Q: What does transition-state theory on r2SCAN+rVV10 give for (diisopropylamino)silane adsorbed on a full inhibitor layer of (dimethylamino)trimethylsilane (bound by SiMe3(NMe2) → SiC5H14N* + ½ H2; 2.0 per nm²), less one molecule per cell, on bare W(110) (1.48 nm² cell, gas at 10 Pa) (remark: not checked against measurements; with estimated vibrations)?
A: The log10(θ) at adsorption-desorption equilibrium for the intact molecule, 250 °C, reactions ignored is 0.0.

Q: What does r2SCAN meta-GGA give for an O atom (bonded to 3 In; 2.73 Å from the defect) at an O vacancy holding one H (charge -1; as H on metal; the missing O was bonded to 2 In and 2 Zn; nearest metals Ga at 1.6 Å, In at 1.6 Å, Zn at 2.1 Å, Ga at 3.2 Å and Zn at 3.4 Å) in amorphous multicomponent oxide with In, Ga and Zn cations in a mole ratio of 3:1:1 (remark: such values missed their lab check; a learned potential made the glass; it may ionize in a larger cell; metals trap two of the electrons, and in HSE06 such forms are almost never as stable as charge +1)?
A: The ¹⁷O NMR quadrupolar coupling parameter C_Q is 6.07 MHz and the EFG tensor asymmetry is 0.45.

Q: What does r2SCAN-D4//ωB97X-D3(BJ) give for the gas-phase reaction CoCp(CO)2 + SiH(NH2)3 → CoH(CO)2 + Si(NH2)3(cyclo[CHCHCHCHCH]) (second reactant: a molecular model of a hydride on nitride; surface modeled: silicon nitride) (remark: not checked against measurements; the saddle lies below the separated products; another of the model's groups binds in the highest saddle, which may lie too low)?
A: The enthalpic barrier at 298 K from infinitely separated reactants along the triplet reaction path is 155.3 kJ/mol.

Task: estimate the HSE06 on r2SCAN geometries result for an O atom (bonded to 2 Ga and 1 Zn at 1.87 to 2.04 Å) in amorphous Ga-Zn mixed oxide with a molar Ga-to-Zn ratio of 1:2 (sample 2, generated by quenching, no defect introduced) (remark: such values missed their lab check; a learned potential made the glass).
Answer: ¹⁷O NMR quadrupolar coupling parameter C_Q 5.45 MHz

Task: estimate the HSE06-D3(BJ)//r2SCAN+rVV10 result for RuO4 adsorbed on a full inhibitor layer of pivalic acid (bound by tBuCOOH + OH* → C5H9O2* + H2O; 2.8 per nm²), less one molecule per cell, on amorphous SiO2 with 4.1 OH/nm² (in-plane cell area 1.45 nm²) (remark: not checked against measurements; one patch of a glass that a learned potential made; the slab has a lower form).
Answer: energy change on adsorption of the intact molecule (negative if bound) -0.60 eV

Task: estimate the HSE06 hybrid DFT result for Si dangling bond with two Si and one O back bonds near the Si(001)/HfSiO4 interface (distance from interface 1 0.7 Å, within Si, upper (001) face adjoining HfSiO4) (remark: one site in one model; this method failed its lab check).
Answer: effective correlation energy U for defect charge q = 0 0.70 eV

Task: estimate the RPBE result for substitutional Ag on the Al site at the Σ3 (112)[1-10] symmetric tilt grain boundary of CsCl-type RuAl (Γ = 1/0.87 atoms/nm²) (remark: not checked against measurements; a lower, rearranged form isn't counted).
Answer: min E_seg vs. substitutional solute in bulk RuAl (E_seg < 0: segregation favored) -0.59 eV

Q: What does B2GP-PLYP-D3(BJ)//ωB97X-D3(BJ) give for the gas-phase dissociative electron attachment e⁻ + Si(O)MeF → Si(O)Me⁻ + F (remark: not checked against measurements)?
A: The 0 K thermochemical limit for the reaction is 4.57 eV.

Q: What does PBEsol + Landauer transport give for Mn at the (10-13)[1-210] symmetric tilt grain boundary in hcp Ru (Ru-site substitution, solute areal density 1.5 nm⁻²) (remark: the same calculation in r2SCAN missed its lab check on pure metals' clean boundaries; the functionals differ widely on the added resistance; what a magnetic solute adds depends strongly on the functional; may not be converged)?
A: The solute-induced increase in specific grain boundary resistance is 0.022 fΩ m², the specific resistance is 0.342 fΩ m², the average probability of electron reflection is 37.5 % and the area-normalised Landauer conductance, G/A is 1.095 ×10¹⁵ S/m².

Q: What does r2SCAN on r2SCAN+rVV10 geometries give for the reaction Si-O + HCl → Si-Cl + H-O of one molecule with one Si-O bond in glassy Si2N2O (one bond chosen as representative, 1.63 Å long, coordination 2 O + 2 N at the attacked Si and 2 Si at the leaving O, angle at that O 135°) (remark: the same calculation in r2SCAN+rVV10 missed its lab check on reaction energies; a learned potential made the glass; the molecule splits at another bond first)?
A: The product-state energy with the free molecule plus empty glass as the zero of energy (negative = more stable) is 1.86 eV.

Task: estimate the RPBE result for GaN (P63mc) (wurtzite structure, in shear on (0001) along [2-1-10], other stresses relaxed).
Answer: true shear stress at a shear strain of 21% 15.1 GPa, true shear stress at a shear strain of 24.5% 16.4 GPa, true shear stress at a shear strain of 28% 17.2 GPa, true shear stress at a shear strain of 31.5% 17.4 GPa and true shear stress at a shear strain of 35% 17.0 GPa

Q: What does DFT (PBEsol) give for Hf0.5Zr0.5O2 in the orthorhombic Pbcn structure with 6.25% Ti substitution on the cation sublattice (fully relaxed, single Hf15Zr15Ti2O64 SQS) (remark: not checked against measurements)?
A: The energy relative to the polar o-phase (Pca2_1) is 64.0 meV per formula unit.

Task: estimate the DD-PBE0 on HSE06 geometries result for the Cr_i–Al_Si center in diamond cubic silicon (charge 0, spin 5/2, about C3v symmetry, nucleus: Cr with 9 Si at 2.50 to 2.77 Å and 1 Al at 2.51 Å, part of the defect and with the most spin) (remark: not checked against measurements).
Answer: nuclear quadrupole coupling e²qQ/h of ⁵³Cr 1.95 MHz

Task: estimate the r2SCAN on r2SCAN+rVV10 geometries result for a Cl atom (bonded to Hf) of intact adsorbed HfCl4 on β-Si3N4 (0001) facet functionalized with NH2 at 6.0/nm² and NH at 6.0/nm² (adsorbate coverage of 0.67 per nm²).
Answer: ground-state Bader charge of Cl -0.62 e, Bader charge on core-ionised Cl, counting the hole's positive charge 0.09 e and adsorbate Bader electron gain in the core-hole state (overstates charge transfer) 0.15

Q: What does dielectric-dependent range-separated hybrid r2SCAN give for free-standing 1T-SnSe2 monolayer with Zn at the Sn site (remark: depends on the cell's size; the same atoms are lower as another defect; a charge is only barely stable; such values missed their lab check)?
A: The (0/+) defect level above the top of the valence band is 1.13 eV, the (0/+) defect level below the bottom of the conduction band is 1.23 eV and the (+1/0) transition level referenced to vacuum is -5.92 eV.

Q: What does r2SCAN+rVV10 give for P42/nmc tetragonal HfO2 containing 12.5% scandium and 12.5% niobium on the metal sites (fully relaxed, single Hf24Sc4Nb4O64 SQS) (remark: not checked against measurements; the tetragonal cell is distorted, and is tetragonal only on average)?
A: The tr(ε∞)/3 is 4.91.

Q: What does r2SCAN-D4//ωB97X-D3(BJ) give for dissociative ionization of gaseous C6F12O by electron impact to give CF3CFC(O)CF2CF3 + CF3⁺ + 2 e⁻ (parent molecule: perfluoro(2-methyl-3-pentanone))?
A: The 0 K thermochemical limit for the reaction is 12.10 eV.

Task: estimate the LAK on r2SCAN geometries result for an O atom (bonded to 3 In at 2.06 to 2.14 Å) in InGaZnO4 quenched into the amorphous state at 3 K ps⁻¹ (sample 5, generated by quenching, no defect introduced) (remark: such values missed their lab check; a learned potential made the glass).
Answer: ¹⁷O NMR quadrupolar coupling parameter C_Q 4.23 MHz

Q: What does ωB97M-V//PBE0-D3(BJ) give for the gas-phase reaction RhCp(CO)(PF3) → RhCp(PF3) + CO (remark: not checked against measurements; a ground state's spin is unsure)?
A: The bond-breaking enthalpy at 298 K is 218.8 kJ/mol, the reaction Gibbs energy, ΔrG, at T = 298 K and p = 1 bar is 172 kJ/mol, the reaction Gibbs energy, ΔrG, at T = 500 K and p = 1 bar is 139 kJ/mol and the reaction Gibbs energy, ΔrG, at T = 700 K and p = 1 bar is 106 kJ/mol.

Task: estimate the RPBE//r2SCAN+rVV10 result for the etch reaction LiF(s) + HCOOH(g) → Li(HCOO)(g) + HF(g) of bulk LiF (Fm-3m) (remark: only r2SCAN+rVV10 has a lab check's verdict).
Answer: overall ΔE per removed atom 1.98 eV

Q: What does PBE0-D4//rev-vdW-DF2 give for the sublimation 1/2 Al2(tBu)4(CH5N2)2(s) → AlC9H23N2(g) (CH5N2 has SMILES C[N-]N) (molecular crystal, space group P21/c, 2 formula units per primitive cell, an ordered model of a disordered crystal) (remark: the same calculation in rev-vdW-DF2 missed its lab check on differences between like compounds)?
A: The static sublimation energy without vibrational contributions is 154.8 kJ/mol and the sublimation enthalpy at 298 K, estimated as the static lattice energy magnitude minus 2RT is 149.8 kJ/mol.

Q: What does DFT-LDA give for wurtzite AlN with Mg on 16.7% of the cation sites and Ta on 8.33% of the cation sites ((0001) film at +3% biaxial strain, one quasi-random Al36Mg8Ta4N48 cell) (remark: not checked against measurements)?
A: The static dielectric constant in the c-plane, strain-clamped is 9.38 and the static dielectric tensor component ε33 at fixed strain is 12.55.

Q: What does RPBE at r2SCAN's lattice give for the N_i–H_i center in 2H-aluminum nitride (defect charge -2, Cs point symmetry)?
A: The mean H–Al distance over 2 neighbors of the defect H atom in a 72-site cell with one k-point is 1.759 Å and the d(N–N) at the defect (72-site cell, 1 k-point) is 1.557 Å.

Q: What does r2SCAN+rVV10 give for monoclinic P21/c HfO2 with 6.25% cation-site Sc doping and 1.56% of O sites vacant for charge compensation (0% biaxial strain relative to the polar phase's (001) plane, lowest-energy orientation for this phase, one Hf30Sc2O63 SQS cell) (remark: not checked against measurements)?
A: The orientationally averaged static dielectric constant, clamped cell is 17.1, the clamped out-of-plane static dielectric constant with the long axis normal to the film and the 2-fold axis in-plane is 14.7, the tr(ε∞)/3 is 4.57, the lowest principal clamped static permittivity ε^S is 14.3, the ε2^S (static, ε1^S ≤ ε2^S ≤ ε3^S, principal values) is 18.2 and the largest principal static dielectric constant at fixed strain is 18.7.

Task: estimate the PBE0-D3(BJ)/SMD//B3LYP-D4 result for the aqueous reaction of water with the SiO2 model cluster Si(OH)2F-OSi(OH)3 that breaks the Si–O bond (associative mechanism, in pure water, 3 extra water molecules treated explicitly) (remark: this method missed its lab check; in ωB97M-V/SMD it lies below a neighboring minimum, so is no barrier from that side).
Answer: G(TS2) − G(separated reactants) for H transfer at 25 °C 37.4 kJ/mol and ΔG(TS3, H transfer) vs. separated reactants at 25 °C 44.3 kJ/mol

Task: estimate the harmonic transition-state theory on rev-vdW-DF2 result for HI* + O* → OH* + I* on NiAl (110), mixed Al–Ni terminated surface (remark: this method missed its lab check on barriers; no saddle, as the path falls straight to the products).
Answer: log10 of the site-normalized forward rate constant in s⁻¹ at unit coverages, 200 °C 11.5, log10 of the site-normalized forward rate constant in s⁻¹ at unit coverages, 300 °C 11.5, log10 of the site-normalized forward rate constant in s⁻¹ at unit coverages, 400 °C 11.5 and log10(k_rev/s⁻¹) at 300 °C, per site at unit coverages 2.9

Q: What does PBE0-D3(BJ) give for gaseous HfCl3?
A: The permanent dipole moment is 0.00 D, the highest occupied molecular orbital energy is -6.13 eV, the theoretical HOMO–LUMO energy gap is 3.63 eV, the vibrational zero-point energy is 8.3 kJ/mol and the standard molar entropy S°_m(298 K) is 347 J/(mol K).

Task: estimate the ωB97X-D3(BJ) result for the pre-reactive complex for the protonolysis reaction AlF3 + H2O2 → Al(OOH)F2 + HF in the gas phase (singlet spin state).
Answer: length of the Al–F bond that is cleaved in the reaction 1.68 Å, Al-F Mayer bond order (bond broken by the reaction) 0.98, length of the H–O bond that is cleaved in the reaction 0.99 Å, H-O Mayer bond order (bond broken by the reaction) 0.92, d(Al–O) for the bond formed by the reaction 1.96 Å and MBO of the Al–O bond that forms in the reaction 0.57

Q: What does HSE06 hybrid DFT give for F interstitial in an amorphous In-Zn mixed oxide (In:Zn = 1:5 by moles of metal) (at a site where it rests at charge -1 as a fluoride ion, with F bonded to Zn at 2.03 Å, Zn at 2.13 Å, Zn at 2.46 Å, Zn at 2.47 Å, In at 2.63 Å, Fermi level at the conduction band minimum, against ½F2) (remark: a learned potential made the glass; not checked against measurements; one site in one model; includes a lasting rearrangement of the glass)?
A: The energy required to form the defect in charge state -1 is -2.59 eV.

Task: estimate the ωB97M-V//r2SCAN+rVV10 result for SiH4 adsorbed at the hydroxylated (001) surface of anatase TiO2, with a terminal OH density of 4.7 nm⁻² (molecularly adsorbed at 0.78 per nm²) (remark: not checked against measurements; the real surface's reconstruction is left out).
Answer: E_slab+ads − E_slab − E_ads,free -0.29 eV

Q: What does r2SCAN + T-matrix and Boltzmann transport give for Ga_B in cubic boron nitride (defect conc. 1E20/cm³, charge 0) (remark: this method missed its lab check)?
A: The lattice thermal conductivity (T = 300 K, boundary mean free path Λb = 20 nm) is 56.5 W/m·K, the lattice thermal conductivity (T = 300 K, boundary mean free path Λb = 100 nm) is 136 W/m·K and the lattice thermal conductivity (T = 300 K, boundary mean free path Λb = 1000 nm) is 230 W/m·K.

Task: estimate the ωB97M-V/SMD//B3LYP-D4 result for the second transition state in the aqueous cleavage of the Si-O bond of Si(OH)-O at a corner of the prism Si6O9, on the edge between its two triangles, whose other corners bear H (a cluster model of SiO2) by acid hydrolysis with H3O⁺ (3 further explicit waters, etchant at 1 mol/L, associative path; at this point: H transfer).
Answer: Si–O(leaving group) Wiberg bond index 0.45, partial charge on the central Si from IAO population analysis 1.89 e and q_IAO(leaving O) -0.89 e